Calculated properties

[rev-vdW-DF2] α-quartz SiO2(0001) with 9.7 geminal silanols per nm², ordered monolayer of the silanetriol C11H24O3Si (O-H* + R-Si(OH)3 → O-Si(OH)2R* + H2O, R = undec-10-enyl) (remark: not checked against measurements; the silanes aren't cross-linked; a small difference, which magnifies errors; at one density or more, includes a rearrangement of the surface): reaction energy per additional molecule as coverage goes from 3.25 to 4.87 nm⁻² (negative if favourable) = -1.4 eV
[rev-vdW-DF2//r2SCAN+rVV10] amorphous HfO2 with 6.7 OH per nm², inhibitor layer of (diethylamino)trimethylsilane (bound by SiMe3(NEt2) + H* → SiC3H9* + C4H11N), 1.19 nm² cell (remark: r2SCAN+rVV10 missed its lab check on layers' densities and losses; one patch of a glass that a learned potential made): mean reaction energy of the molecules added between 0 and 0.8 per nm² = -0.94 eV, mean reaction energy of the molecules added between 0.8 and 1.7 per nm² = -0.98 eV, mean reaction energy of the molecules added between 1.7 and 2.5 per nm² = -0.66 eV, mean reaction energy of the molecules added between 2.5 and 3.3 per nm² = -0.39 eV
[BEEF-vdW on rev-vdW-DF2 geometries] bare Mo(110), ordered monolayer of the thiol C12H26S (R-SH → RS* + ½ H2, R = dodecyl) (remark: not checked against measurements; a small difference, which magnifies errors): reaction energy per additional molecule as coverage goes from 3.58 to 4.09 nm⁻² (negative if favourable) = -2.2 eV, reaction energy per additional molecule as coverage goes from 4.09 to 4.77 nm⁻² (negative if favourable) = -2.7 eV
[optB88-vdW//r2SCAN+rVV10] Cu (111), bare, inhibitor layer of FC6H4NH2 (bound by FC6H4NH2 → C6H5NF* + ½ H2), 1.48 nm² of surface per supercell (remark: r2SCAN+rVV10 missed its lab check on layers' densities and losses): mean reaction energy of the molecules added between 4 and 4.7 per nm² = 0.02 eV
[rev-vdW-DF2] (0001)-oriented α-Al2O3 with a hydroxylated surface (15.3 bridging OH sites/nm²), ordered monolayer of the aminosilane C10H17NSi (O-H* + R-SiMe2(NMe2) → O-SiMe2R* + HNMe2, R = phenyl) (remark: not checked against measurements; a small difference, which magnifies errors): reaction energy per additional molecule as coverage goes from 2.04 to 2.56 nm⁻² (negative if favourable) = 1.0 eV